First-principles data

[rev-vdW-DF2] hydroxylated monoclinic HfO2(-111), with 2.3 terminal OH and 2.3 bridging OH per nm², band of the Hf-F stretch of F bonded to Hf and Mo (one mode per cell) at the reacting site after the step O-MoF5* + H2O → O-MoF4(OH)* + HF (earlier: MoF6 binds at O-H and loses F as HF), 1.3 nm² cell (remark: not checked against measurements; other bonds also changed, which the equation doesn't show; the product may have lower forms; less sure, as it couples to atoms that were held): IR intensity per cell with the field normal to the surface = 4.2 km/mol
[RPBE//r²SCAN+rVV10] α-cristobalite SiO2(101) surface with 4.9 single silanol groups/nm², reaction La-O-H* + SiH(NMe2)3 → La-O-SiH(NMe2)2* + HNMe2 (next cycle's ligand exchange; following O-H* + LaCp3 → O-La(C5H5)2* + CpH and then O-La(C5H5)2* + H2O → O-La(C5H5)(OH)* + CpH and then O-La(C5H5)(OH)* + H2O → O-La(OH)2* + CpH; the grafted La is bonded to two O and two OH of the surface), 1.63 nm² supercell (remark: not checked against measurements; the reference surface relaxed to a lower form; the starting fragment isn't quite the equation's): reactant adsorption energy (negative if bound) = 0.05 eV, final-state energy with the by-product desorbed, referenced to the isolated reactants = -0.61 eV